Computed values

Formula, Functional, DOS within ~0.2 eV of EF [states/eV per atom], Average band velocity magnitude at EF [10⁵ m/s]
NaCl-type YSe, v2-sregTM, 0.505, 8.305